At the r2SCAN+rVV10 level, the etch step (*O)(*Si)(*SiH)SiF + HF(g) + H2O(g) → (*Si)(*SiH)SiF2···*OH + H2O(g) (HF adding across the Si-O back bond, with H2O as the proton's relay; O inserted in one of its back bonds) on dimerized Si(100)-(2×1) with one terminal Si-H bond per dimer atom (1.18 nm² cell) (remark: not checked against measurements; a better way to the gas may need less) shows an E_des of the gaseous product of 0.79 eV. At the transition-state theory on RPBE with r2SCAN+rVV10's prefactor level, the Ru monomer on Mo(110) with a quarter of the first-layer atoms replaced by Pb (remark: not checked against measurements; the adatom is metastable, as it's lower once it enters or rearranges the surface; the added element's arrangement is assumed; the prefactor is assumed, and may be tenfold off) shows an exchange rate per path with a surface atom at 25 °C of 6300 s⁻¹, an exchange rate per path with a surface atom at 100 °C of 290000 s⁻¹, an exchange rate per path with a surface atom at 250 °C of 2.3e+07 s⁻¹ and an exchange rate per path with a surface atom at 400 °C of 2.6e+08 s⁻¹. According to DFT (PBEsol), diffusion of the interstitial H along the Σ3 (112)[1-10] symmetric tilt grain boundary in CsCl-type RhAl (remark: not checked against measurements) has a migration energy along [1-10] of 0.85 eV, a migration energy along [11-1] of 0.95 eV, a minimum migration barrier over directions, relative to the bulk value of 0.49 eV and a migration barrier in the easiest direction minus the bulk's, plus the segregation energy of -0.48 eV. According to ωB97M-V//r2SCAN+rVV10, bis(ethylcyclopentadienyl)ruthenium adsorbed on amorphous InGaZnO4 with 6.9 OH per 100 Å² of surface (1.16 nm² cell) (remark: not checked against measurements; crowded by its periodic images; one patch of a glass that a learned potential made; the slab has a lower form) has an energy of molecular adsorption, with negative values meaning bound of -1.34 eV. According to DFT (r2SCAN), the H–P complex (H(i)–P(Si)) in disilicon dinitride oxide (Si2N2O) (space group Cmc21) (charge 0, atom: P with 1 H at 1.42 Å, 1 O at 1.61 Å and 3 N at 1.69 to 1.89 Å, part of the defect) has a ground-state partial charge on phosphorus from Bader analysis of 3.34 e. At the DFT (r2SCAN) level, a substitutional fluorine impurity (F_O) in an amorphous oxide of In and Zn in the atomic ratio 1:5 (charge -1, as a fluoride ion, with two electrons trapped near it, with F bonded to Zn at 2.03 Å, Zn at 2.05 Å, Zn at 2.11 Å) (remark: a learned potential made the glass; in a larger cell the conduction band may take its electrons) shows a highest defect-mode frequency in the harmonic, fixed-host approximation of 372 1/cm and a Bader charge q_Bader of that F of -0.81 e. According to hybrid DFT (HSE06), V_O defect in the interface region of a-HfO2 on a-InGaZn4O7 (1.8 Å into the amorphous HfO2 from interface 1, total charge +2, reaction: H in the O vacancy + H on a nearby anion → the vacancy + H2) (remark: one path at one site in one model; may include a change elsewhere in the stack; the reactants have a lower arrangement; not checked against measurements) has an Ea,fwd of 0.09 eV and an energy of the final state relative to the initial state of -0.71 eV. According to DFT (r2SCAN), a Ga atom (neighbours O at 1.84, 1.91, 2.07 and 2.20 Å; H at 1.68 Å; nearest metal Zn at 2.91 Å; 1.68 Å from the defect) at an O vacancy holding one H (charge +1; as H on metal; the missing O was bonded to 1 In, 1 Ga and 1 Zn; nearest metals Ga at 1.8 Å, Zn at 1.9 Å, In at 2.2 Å, In at 3.5 Å and Ga at 3.5 Å) in amorphous oxide with a metal composition of In:Ga:Zn = 2:1:2 (remark: not checked against measurements; a learned potential made the glass; without the cell's charged background, about 0.2 eV higher per unit of positive charge; with the core hole its sign may differ) has an initial-state chemical shift of the Ga 1s binding energy from its mean in the defect-free film of 0.53 eV and a defect-induced initial-state shift in the Ga 1s binding energy of the same atom of 0.57 eV. According to r2SCAN+rVV10, the reaction Si-H + HF → Si-F + H2 of one molecule with one Si-H bond in Si44N62H26 model of a-SiN:H with 20% hydrogen content (at one 1.48 Å bond picked for a low transition state, with the attacked Si bonded to H at 1.48, N at 1.69, N at 1.72 and N at 1.78 Å, and the leaving H to 1 Si, at the transition state) (remark: the glass is a bond-switching model; other bonds change too) has a wavenumber of the imaginary mode with the remaining glass immobilised of 403 1/cm, a distance of the departing hydrogen atom from the attacked silicon atom of 1.66 Å, a separation between the Si under attack and the incoming molecule's F of 2.47 Å, a distance between the F of the molecule and the transferred H of 1.26 Å and a separation between the leaving and transferred hydrogen atoms of 0.93 Å. According to ωB97M(2)//PBE0-D3(BJ), the gas-phase reaction SiMe3Cl + H2O → SiMe3(OH) + HCl (remark: not checked against measurements; the barrier from the reactants' complex may be much higher) has a Δ‡H (one step, 298 K, from separated reactants) of 106.2 kJ mol⁻¹. At the ωB97M(2) with measured sublimation enthalpies and rev-vdW-DF2's formation energy of the solid level, the reaction Mo(N(CH3)2)4(g) + 4 SiH2I2(g) → MoSi2(s) + 2 SiI4(g) + 4 CH3NCH2(g) + 6 H2(g) (remark: the same calculation in ωB97M-V missed its lab check) shows a reaction enthalpy ΔH at T = 298 K of 0.57 eV. At the HSE06-D3(BJ)//r2SCAN+rVV10 level, the reaction O-H* + O-MoCl4* → (O)2MoCl3* + HCl (later ligand exchange; following O-H* + MoCl5 → O-MoCl4* + HCl; the grafted Mo is bonded to one O of the surface) on hydroxylated α-Al2O3(0001), with 15.3 bridging OH per nm² (1.37 nm² cell) (remark: r2SCAN+rVV10 missed its lab check on barriers) shows a forward reaction barrier, Ea,fwd of 1.10 eV. According to scalar-relativistic r2SCAN, a free pair of neutral copper and strontium atoms (lowest electronic state found, spin-unrestricted) has a Nα − Nβ at R = 1.2 Å of 1, a Nα − Nβ at R = 1.3 Å of 1, a Nα − Nβ at R = 1.4 Å of 1, a Nα − Nβ at R = 1.5 Å of 1, a Nα − Nβ at R = 1.6 Å of 1 and a Nα − Nβ at R = 1.8 Å of 1. According to r2SCAN+rVV10, the etch step (*N)3SiF + HF(g) + H2O(g) → (*N)2SiF2 + *NH + H2O(g) (HF breaking the Si-N back bond, with H2O as the proton's relay) on amorphous Si3N4 with 4.3 NH2 and 4.3 NH per nm² (at a site where one Si atom starts bonded to F at 1.59, N at 1.73, N at 1.76, N at 1.78 Å, 1.16 nm² cell) (remark: its edge-sharing tetrahedra may be unusually reactive; one patch of a glass that a learned potential made; one site of one small amorphous model; the surface is metastable, as it has a lower form) has a ZPVE correction to ΔE_rxn (separated products relative to separated reactants) of 0.13 eV. According to scalar-relativistic r2SCAN, a free pair of neutral xenon and barium atoms (lowest electronic state found) has an ε_HOMO(R = 0.8 Å) of -4.48 eV, an ε_HOMO(R = 0.9 Å) of -3.57 eV, an ε_HOMO(R = 1 Å) of -2.92 eV, an ε_HOMO(R = 1.1 Å) of -1.95 eV, an ε_HOMO(R = 1.2 Å) of -1.86 eV and an ε_HOMO(R = 1.3 Å) of -1.68 eV. At the scalar-relativistic r2SCAN level, an isolated pair of neutral K and Hg atoms (lowest electronic state found, the interaction energy over the bare nuclei's repulsion) (remark: not checked against measurements) shows a V(r)/[Z₁Z₂e²/(4πε₀r)] at a separation of 2.2 Å of 0.000291, a V(r)/[Z₁Z₂e²/(4πε₀r)] at a separation of 2.4 Å of 0.000169, a V(r)/[Z₁Z₂e²/(4πε₀r)] at a separation of 2.6 Å of 9.15e-05, a V(r)/[Z₁Z₂e²/(4πε₀r)] at a separation of 2.8 Å of 4.26e-05, a V(r)/[Z₁Z₂e²/(4πε₀r)] at a separation of 3 Å of 1.27e-05 and a V(r)/[Z₁Z₂e²/(4πε₀r)] at a separation of 3.25 Å of -7.76e-06. According to B2GP-PLYP-D3(BJ)//ωB97X-D3(BJ), gaseous GeCl2(OiPr) (name: dichloro(isopropoxo)germanium) (remark: not checked against measurements; the ion is at best metastable) has an adiabatic ionisation energy of 7.77 eV. At the rev-vdW-DF2 level, the reaction C2H2* → 2 CH* on Ru(0001) precovered with 3.9 O per nm² (1.02 nm² cell) shows a breaking C–C bond length in the transition state of 2.28 Å, an absolute value of the transition-state imaginary frequency, frozen slab of 187 1/cm, a Bader charge on the adsorbate in the transition state (net) of -0.76 e and a zero-point energy contribution to the forward activation barrier of -0.05 eV. According to r2SCAN+rVV10, the reaction [C3H8N]* + HfCl4 → Cl* + [C3H8N]HfCl3* at a full inhibitor layer of trimethylamine (bound by NMe3 → C3H8N* + ½ H2; 3.4 per nm²) on bare W(110) (1.48 nm² cell) (remark: includes a rearrangement of the surface) has a Hf–N distance between the reacting atoms in the transition state of 2.85 Å, a Hf–Cl distance between the reacting atoms in the transition state of 2.72 Å and a Cl–W distance between the reacting atoms in the transition state of 2.63 Å. At the scalar-relativistic ωB97M-V level, a free pair of neutral silicon and mercury atoms (lowest electronic state found, head-on collision, by centre-of-mass energy) (remark: not checked against measurements) shows a distance of closest approach r0 at E = 1 eV of 1.993 Å, a distance of closest approach r0 at E = 3 eV of 1.831 Å, a distance of closest approach r0 at E = 10 eV of 1.591 Å, a distance of closest approach r0 at E = 30 eV of 1.339 Å, a distance of closest approach r0 at E = 100 eV of 1.064 Å and a distance of closest approach r0 at E = 300 eV of 0.827 Å. At the DFT (r2SCAN) level, an O vacancy with added H near the interface of HfO2/SiO2 on Si0.75Ge0.25(001) strained to Si (0.1 Å into the amorphous SiO2 from interface 1, the upper (001) face of Si0.75Ge0.25 against SiO2) (remark: one site in one model; not checked against measurements) shows a binding energy (positive if bound) relative to interstitial H 6.6 Å into the Si0.75Ge0.25 (Fermi level at the VBM of Si0.75Ge0.25) of 0.78 eV, a binding energy (positive if bound) relative to interstitial H 6.6 Å into the Si0.75Ge0.25 (Fermi level at mid-gap of Si0.75Ge0.25) of 0.78 eV and a binding energy (positive if bound) relative to interstitial H 6.6 Å into the Si0.75Ge0.25 (Fermi level at the CBM of Si0.75Ge0.25) of 0.61 eV. According to r2SCAN+rVV10//rev-vdW-DF2, CH3CNCH* dissociation to CH2CNCH* + H* on the IrAl(110) surface exposing both Al and Ir (remark: the same calculation in rev-vdW-DF2 missed its lab check) has an ETS − EIS, with the adsorbed reactant as initial state of 1.06 eV. At the RPBE on r2SCAN geometries level, Mn dissolved in titanium mononitride (TiN) (space group Fm-3m) (rich limits set by the pure elements or spontaneous vacancies, ignoring other compounds) (remark: not checked against measurements) shows an equilibrium activation energy for diffusion by the interstitial mechanism, relative to its most stable site (Ti-rich limit) of 5.12 eV and an equilibrium activation energy for diffusion by the interstitial mechanism, relative to its most stable site (N-rich limit) of 6.88 eV. According to LAK on r2SCAN geometries, In2O3 (Ia-3) doped with silicon to 9.5×10²⁰ cm⁻³ (3.12% of the indium sites) (periodic array of neutral dopants, site beside 6 O, at the undoped r2SCAN lattice, site symmetry -3, no spin-orbit coupling) (remark: the same calculation in HSE06 missed its lab check; another form is close in energy, and other methods may prefer it) has a Fermi energy referenced to the VBM of 2.992 eV, a blue shift of the absorption edge of 1.090 eV, an electron optical mass of 0.400 m0 and an unscreened Drude plasma energy of 1.81 eV. At the ωB97X-D3(BJ) level, gaseous Te(NMe2)2 (name: bis(dimethylamido)tellurium) shows a ZPE correction of 4.488 eV. According to DFT (r2SCAN), an O atom (bonded to 1 In, 1 Ga and 2 Zn; 2.77 Å from the defect) at an O vacancy holding one H (charge +1; as H on metal; the missing O was bonded to 1 In and 3 Zn; nearest metals Zn at 2.0 Å, In at 2.1 Å, Zn at 2.4 Å, Zn at 2.5 Å and Zn at 3.4 Å) in amorphous In-Ga-Zn oxide (In:Ga:Zn = 3:1:2) (remark: such values missed their lab check; a learned potential made the glass) has a ¹⁷O C_Q of 2.66 MHz and a η (EFG) of 0.32. According to hybrid DFT (HSE06), regular Zn–O bond near the interface between amorphous InGaZnO4 and amorphous HfO2 on top of it (0.4 Å into the amorphous HfO2 from interface 1, total charge 0, reaction: Zn-O + H2 → Zn-H + H-O) (remark: one path at one site in one model; the reactants have a lower arrangement; not checked against measurements) has an Ea,fwd of 0.77 eV. At the r2SCAN+rVV10 level, one Ta atom on free-standing monolayer h-BN with a six-atom hole (one ring) whose 6 rim atoms each carry one H (where it lands) (remark: this method missed its lab check) shows a d⊥ from the sheet mid-plane of 1.26 Å. At the r2SCAN+rVV10 level, wurtzite ZnO co-doped with Li (8.33% of cation sites) and Ga (8.33% of cation sites) (stress-free, one quasi-random Zn40Li4Ga4O48 cell, single domain) shows a frozen-ion piezoelectric stress coefficient e33 of -0.60 C m⁻², an internal-strain contribution to the piezoelectric constant e33 of 1.92 C m⁻² and a clamped-ion elastic constant C33 of 307 GPa. At the LAK on r2SCAN geometries level, a Ga atom (bonded to 5 O at 1.79 to 2.02 Å) in amorphous oxide with a metal composition of In:Ga:Zn = 4:2:3 (defect-free, quenched sample 4) (remark: such values missed their lab check; a learned potential made the glass) shows a nuclear quadrupole coupling constant C_Q of ⁷¹Ga of -19.8 MHz. According to RPBE, Ni_6 on clean distorted-cubic TaN(100) (unreacted with the surface) (remark: the same calculation in r2SCAN+rVV10 missed its lab check; rests on an intact structure that is metastable against reacting with the surface; the heaped form may be barely stable, or a saddle; a soft, vacancy-free slab, unlike the real crystal; the flat form isn't level) has an energy of the heaped or upright form less the flat-lying form of 0.50 eV. At the harmonic transition-state theory on rev-vdW-DF2 level, the dissociation of adsorbed CH2CHC into adsorbed CH2CC and H on Ir(211) (remark: this method missed its lab check on barriers) shows a log10(k1/s⁻¹), forward step, T = 200 °C of 9.7, a log10(k1/s⁻¹), forward step, T = 300 °C of 10.3, a log10(k1/s⁻¹), forward step, T = 400 °C of 10.8 and a base-10 logarithm of the per-site reverse rate constant in s⁻¹ at 300 °C and unit coverages of 6.0.